Calculated properties

AlMe3 adsorbed on Ge(100)-(2×1), with one SH and one H on each dimer, and every SH on the same side of the row, molecular adsorbate, areal density 0.78 nm⁻²
functional: r²SCAN+rVV10
remark: at best metastable, as a reacted form is lower in r2SCAN+rVV10
shortest bond from adsorbate Al to surface S: 2.53 Å
largest change in Al-C bond length on adsorption: 0.032 Å